DFT results

Crystal	Symmetry	Case	Method	Remark	Result	measured
hexagonal close-packed thulium	-	under uniaxial strain of -1% in the [11-20] direction	DFT (PBEsol)	-	electronic DOS in a window of about ±0.2 eV centered on the Fermi energy 8.543 states/eV per atom; ⟨v_F⟩ 0.437 10⁵ m/s; spin polarisation in the vicinity of the Fermi level -88.57 %; maximum local spin moment 1.205 Bohr magnetons; uniaxial normal stress (compression negative) -0.243 GPa	unstrained Tm (hexagonal, P63/mmc): ordered moment = 7 μB (for Tm, neutron diffraction)
rutile tungsten dioxide	P4₂/mnm	-	WC	-	electronic DOS in a window of about ±0.2 eV centered on the Fermi energy 0.295 states/eV per atom	-
TiNbRu₂	P4/mmm	-	PBE+SOC	-	electronic DOS in a window of about ±0.2 eV centered on the Fermi energy 0.751 states/eV per atom; ⟨v_F⟩ 3.494 10⁵ m/s	-
Ni3Ga	Pm-3m	-	RPBE	-	electronic DOS in a window of about ±0.2 eV centered on the Fermi energy 0.920 states/eV per atom; ⟨v_F⟩ 2.306 10⁵ m/s; spin polarisation in the vicinity of the Fermi level -52.79 %; maximum local spin moment 0.306 Bohr magnetons	-
CoNiSnSi	P4mm	(001) biaxial strain, ε = -1.5%	DFT (PBE)	doubtful	electronic DOS in a window of about ±0.2 eV centered on the Fermi energy 0.636 states/eV per atom	-
ZrPtGe₂	Pmn2₁	(010) biaxial strain, ε = +2.4%	PBE+SOC	-	electronic DOS in a window of about ±0.2 eV centered on the Fermi energy 0.412 states/eV per atom	-
La₂Ni₂I	P-6m2	-	DFT (PBEsol)	-	electronic DOS in a window of about ±0.2 eV centered on the Fermi energy 0.920 states/eV per atom	-
YIr₂Si₂	I4/mmm	at p = 6 GPa	WC	-	electronic DOS in a window of about ±0.2 eV centered on the Fermi energy 0.334 states/eV per atom	-
Sr₂HfNbO₆	I4/m	(100) biaxial strain, ε = -0.75%	DFT (PBEsol)	-	electronic DOS in a window of about ±0.2 eV centered on the Fermi energy 0.236 states/eV per atom; E_strain 1.677 meV/atom; mean in-plane stress (negative in compression) -2.561 GPa	-
beta-titanium	-	-	DFT (PBEsol)	-	electronic DOS in a window of about ±0.2 eV centered on the Fermi energy 2.150 states/eV per atom; ⟨v_F⟩ 3.119 10⁵ m/s	-
DyFeCo₄	P-6m2	(0001) biaxial strain, ε = -1%	DFT (PBEsol)	-	electronic DOS in a window of about ±0.2 eV centered on the Fermi energy 2.021 states/eV per atom; spin polarisation in the vicinity of the Fermi level -78.77 %; maximum local spin moment 4.605 Bohr magnetons; E_strain 2.116 meV/atom; mean in-plane stress (negative in compression) -3.117 GPa	-
Ta₃Al₂C₃Si₂	R3m	-	DFT-LDA	-	electronic DOS in a window of about ±0.2 eV centered on the Fermi energy 0.228 states/eV per atom	-